r2SCAN predicts that erbium-doped HfO₂ in the polar Pca2_1 phase, Er on 6.25% of cation sites with compensating V_O on 1.56% of O sites (clamped to the polar phase's (001) plane at 0% biaxial strain, in its own lowest orientation, one quasi-random Hf30Er2O63 cell) (remark: not checked against measurements) has a total energy relative to the ferroelectric orthorhombic (Pca2_1) film of 0.0 meV per formula unit.
PBEsol gives indium-doped ZrO₂ in the polar Pca2_1 phase, In on 6.25% of cation sites with compensating V_O on 1.56% of O sites (clamped to the polar phase's (001) plane at 0% biaxial strain, in its own lowest orientation, one quasi-random Zr30In2O63 cell) (remark: not checked against measurements) a total energy relative to the ferroelectric orthorhombic (Pca2_1) film of 0.0 meV per formula unit.
r2SCAN predicts that antipolar o-ZrO₂ (Pbca) with 3.12% Zn cation substitution compensated by 1.56% vacancies on the O sublattice (clamped to the polar phase's (001) plane at 0% biaxial strain, in its own lowest orientation, one quasi-random Zr31ZnO63 cell) (remark: not checked against measurements) has a total energy relative to the ferroelectric orthorhombic (Pca2_1) film of -3.7 meV per formula unit.
r2SCAN gives P21/c ZrO₂ with 12.5% of the cations replaced by Al, charge-balanced by O vacancies at 3.12% site concentration (clamped to the polar phase's (111) plane at +2% biaxial strain, in its own lowest orientation, one quasi-random Zr28Al4O62 cell) (remark: not checked against measurements; the polar phase is strongly distorted) a total energy relative to the ferroelectric orthorhombic (Pca2_1) film of 18.3 meV per formula unit.
LDA predicts that gallium-doped Hf₀.₅Zr₀.₅O₂ in the polar Pca2_1 phase, Ga on 12.5% of cation sites with compensating V_O on 3.12% of O sites (clamped to the polar phase's (111) plane at +2% biaxial strain, in its own lowest orientation, one quasi-random Hf14Zr14Ga4O62 cell) (remark: not checked against measurements; the polar phase is strongly distorted; the best-oriented polar phase is strongly distorted) has a total energy relative to the ferroelectric orthorhombic (Pca2_1) film of -1.6 meV per formula unit.
PBEsol predicts that P21/c Hf₀.₅Zr₀.₅O₂ with 12.5% of the cations replaced by Sc, charge-balanced by O vacancies at 3.12% site concentration (clamped to the polar phase's (001) plane at 0% biaxial strain, in its own lowest orientation, one quasi-random Hf14Zr14Sc4O62 cell) (remark: not checked against measurements) has a total energy relative to the ferroelectric orthorhombic (Pca2_1) film of -40.8 meV per formula unit.
PBEsol gives antipolar o-HfO₂ (Pbca) with 6.25% Ca cation substitution compensated by 3.12% vacancies on the O sublattice (clamped to the polar phase's (111) plane at +2% biaxial strain, in its own lowest orientation, one quasi-random Hf30Ca2O62 cell) (remark: not checked against measurements) a total energy relative to the ferroelectric orthorhombic (Pca2_1) film of -9.1 meV per formula unit.
PBEsol predicts that P21/c HfO₂ with N substituting on 3.12% of anion sites, charge-balanced by O vacancies at 1.56% site concentration (clamped to the polar phase's (111) plane at -2% biaxial strain, in its own lowest orientation, Hf32O61N2 cell) (remark: not checked against measurements; the monoclinic phase is strongly distorted) has a total energy relative to the ferroelectric orthorhombic (Pca2_1) film of 1.8 meV per formula unit.
LDA gives yttrium-doped HfO₂ in the polar Pca2_1 phase, Y on 6.25% of cation sites with compensating V_O on 1.56% of O sites (clamped to the polar phase's (111) plane at -2% biaxial strain, in its own lowest orientation, one quasi-random Hf30Y2O63 cell) (remark: not checked against measurements) a total energy relative to the ferroelectric orthorhombic (Pca2_1) film of -0.7 meV per formula unit.
HSE06 on r2SCAN+rVV10 geometries gives monoclinic (P21/c) ZrO2 with uncompensated vacancies on 3.12% of the O sites (clamped to the polar phase's (001) plane at 0% biaxial strain, in its own lowest orientation, Zr32O62 cell) (remark: not checked against measurements) a total energy relative to the ferroelectric orthorhombic (Pca2_1) film of -46.9 meV per formula unit.
LDA predicts that monoclinic (P21/c) HfO2 with Sr on 6.25% of the cation sites and compensating vacancies on 3.12% of the O sites (clamped to the polar phase's (001) plane at +2% biaxial strain, in its own lowest orientation, one quasi-random Hf30Sr2O62 cell) (remark: not checked against measurements) has a total energy relative to the ferroelectric orthorhombic (Pca2_1) film of -38.4 meV per formula unit.
LDA predicts that tetragonal P42/nmc Hf₀.₅Zr₀.₅O₂ with Ba substituting 3.12% of the cation sites and charge-compensating vacancies on 1.56% of the O sites (clamped to the polar phase's (111) plane at -1% biaxial strain, in its own lowest orientation, one quasi-random Zr16Hf15BaO63 cell) (remark: the same calculation in r2SCAN+rVV10 missed its lab check; the tetragonal cell is distorted, and is tetragonal only on average) has a total energy relative to the ferroelectric orthorhombic (Pca2_1) film of 20.4 meV per formula unit.